Calculated properties

r²SCAN predicts that Ta11Nb (010) (space group Cmmm, #65) (13.9 Å film) has a density of states within about 0.2 eV of the Fermi energy of 1.245 states/eV per atom. HSE06 gives Cd_In in In2SnTe (space group I-42d, #122) (1 in 16) (remark: doubtful: the moment doesn't fit the electron count, so bands are partly filled on this k-mesh) a computed E_gap (HOMO-LUMO) of 0.000 eV, a net μ_spin per cell of 0.750 μ_B and a largest local spin magnetic moment μ_spin of 0.109 μ_B.